amorphous Ga-Zn-O with Ga:Zn = 1:1, O atom (neighbours Ga at 1.83 Å (which has 4 O), Zn at 1.93 Å (4 O), Zn at 1.97 Å (5 O)), undefected host, quenched structure no. 1, broadening width 1 eV, energies corrected to reproduce the experimental peak in ZnO by LAK with a full core hole on r²SCAN geometries (remark: such values missed their lab check; a learned potential made the glass) -> photon energy at which the O K-edge absorption cross section first reaches 0.25 Mb 532.20 eV, O K-edge XAS centroid (528–548 eV) 538.45 eV, O K-edge XANES peak energy (peak 1 of 2) 534.8 eV, O K-edge XAS peak position (peak 2 of 2) 538.0 eV
short-circuited RhAl(001)/Ga0.67Sc0.33N(0001)/RhAl(001) capacitor with a wurtzite film and Rh-terminated electrodes, single-domain ordered alloy film of 8 cation planes, less abundant cation in zigzag chains, atomically sharp contacts to CsCl-type RhAl strained to the film by PBEsol with a finer k-mesh on r²SCAN+rVV10 geometries (remark: the same calculation in HSE06 missed its lab check) -> electron Schottky barrier height with polarization pointing away from the interface 1.93 eV, E_C − E_F at the interface that the polarisation points towards 1.49 eV, depth of the valence-band maximum below the electrode Fermi level (P away from the interface) 1.09 eV, p-type SBH (polarization into the interface) 1.53 eV
the reaction CH3NC(CH2)N* → CH2CN* + CH3N* on Al-terminated NiAl(100) by RPBE//rev-vdW-DF2 (remark: not checked against measurements) -> energy of reaction with all species adsorbed separately 0.24 eV
gas-phase dissociation FeCpEt(CO)2 → FeEt(CO)2 + Cp by ωB97M-V//ωB97X-D3(BJ) (remark: not checked against measurements) -> BDE at 0 K 3.24 eV
metal-ferroelectric-metal stack of (111)-oriented Pca2_1 Hf0.5Zr0.5O2 and Rh(111) electrodes at zero bias, 6 cation planes thick, ordered alloy, fcc Rh strained to fit the film, abrupt single-domain model, polarization counted from cubic fluorite, with 1/2 N added for each outermost cation at its top interface, polarized away from the top interface by r²SCAN+rVV10 (remark: not checked against measurements; includes any change in the interface's reconstruction) -> ΔE vs. the stoichiometric interface (ref. N2, 0 K, uncorrected) 0.01 eV per N added
gas-phase reaction CH2CCHCHCHCCH → CHCCHCCHCCH + H2 by RPBE//PBE0-D3(BJ) (remark: not checked against measurements) -> heat of reaction, ΔH, at 298 K 192.5 kJ/mol
bilayer of a-Al2O3 on top of a-In3GaZn2O8, Al atom (bonded to 4 O at 1.74 to 1.80 Å; 4.0 Å from the defect's centre; 4.9 Å into the amorphous Al2O3 from the interface) at an O vacancy with added H (charge +3; 4.7 Å into the amorphous Al2O3 from the interface) in a stack by r²SCAN ΔSCF on HSE06 geometries (remark: atoms' shifts narrowly missed their lab check; one small model of the interface; includes a wider rearrangement of the stack; atoms move off their sites; the passivant doesn't stay bonded at the defect; the frozen core made Al's shifts 12% off in test molecules) -> Al 2p BE shift vs. the same atom without the defect 1.24 eV
wurtzite AlN, Cr at the Al position (Cr_Al), charge -2, spin 5/2, about C3v symmetry, nucleus: Al with 4 N at 1.82 to 1.91 Å, 3.16 Å from the atom with the most spin, mean of 3 alike by PBEsol on HSE06 geometries (remark: the isotropic part lacks core polarization) -> isotropic component of the aluminum-27 hyperfine interaction 3.97 MHz, ²⁷Al dipolar hyperfine coupling b (A_∥ = a_iso + 2b) 0.48 MHz
amorphous In-Ga-O with In:Ga = 1:2, O atom (bonded to 1 In and 2 Ga at 1.82 to 2.17 Å), pristine structure from quench run 8 by LAK on r²SCAN geometries (remark: such values missed their lab check; a learned potential made the glass) -> NQCC C_Q for ¹⁷O 5.77 MHz
rutile SnO2 [P42/mnm], Mo on Sn's site, charge 0, spin 1, about C2h symmetry by r²SCAN on HSE06 geometries -> integrated spin density summed over all Mo sites 1.59 electrons, integrated spin density summed over all O sites 0.33 electrons, integrated spin density summed over all Sn sites 0.08 electrons
Al(iPr-amd)Cl2 adsorbed on Al/Cu-terminated η2-CuAl(001) (axes b < c < a), iPr-amd: N,N'-diisopropylacetamidinate by optB88-vdW//rev-vdW-DF2 (remark: the same calculation in rev-vdW-DF2 missed its lab check on binding energies) -> Gibbs free energy change on adsorption (harmonic) at 200 °C and 10 Pa -0.30 eV, Gibbs free energy change on adsorption (harmonic) at 300 °C and 10 Pa 0.01 eV, Gibbs free energy change on adsorption (harmonic) at 400 °C and 10 Pa 0.32 eV
H at an interstitial site near the interface between the MoS2 monolayer and its amorphous SiO2 overlayer, 0.4 Å on the monolayer MoS2 side of interface 2, bonded to 1 oxygen at charge +1 but to 1 sulfur at charge -1 by HSE06+D3(BJ) (remark: one site in one model; a metastable level; this method missed its lab check) -> ε(0/-1) − E_VBM, a-SiO2 4.66 eV, (0/-1) charge transition level below the CBM of amorphous SiO2 2.81 eV